We ran r²SCAN+rVV10 on an F atom (in ClF; bonded to Cl) of reacted ClF3 (split into ClFO (with O from the slab, with no bond to the surface) and 2 × F (on Si)) on dehydrated amorphous SiO2 with strained, exposed Si sites and 1.4 free OH/nm² (θ = 0.69 nm⁻²) (remark: one small patch, and a learned potential made the glass; the surface is metastable, as it has a lower form; other products may be lower) and found that its bond length F-Cl is 1.69 Å and its height above the adsorbate-free surface's top heavy atom is 1.5 Å.
When a 5-atom Rh cluster on β-Si3N4(10-10) with 4.5 NH2 and 4.5 NH per nm² (lowest form found, unreacted with the surface) is calculated with rev-vdW-DF2 (remark: the same calculation in r2SCAN+rVV10 missed its lab check; an atom lies within the surface; may include a change of the surface itself), the binding energy per atom against isolated adatoms (positive if bound) is 1.52 eV and the energy to detach one atom as an isolated adatom is 2.03 eV.